First-principles data

| Formula | Case | Method | Remark | lg(k/s⁻¹) for the reaction starting from the adsorbed state, 250 °C |
|---|---|---|---|---|
| non-crystalline SiO2 with 4.1 surface OH groups per square nanometer | reaction O-H* + Mo(cht)(CO)3 → O-Mo(CO)3(cht·H)* (Mo(cht)(CO)3 = tricarbonyl(cycloheptatriene)molybdenum) at a full inhibitor layer of trimethoxy(propyl)silane (bound by Si(nPr)(OMe)3 + H* → SiC5H13O2* + CH4O; 2.8 per nm²), less one molecule per cell,, 1.45 nm² slab cell, gas phase at 10 Pa | transition-state theory on HSE06-D3(BJ)//r²SCAN+rVV10 | not checked against measurements; an unconfirmed saddle; one patch of a glass that a learned potential made; the slab has a lower form; with estimated vibrations | -1.9 |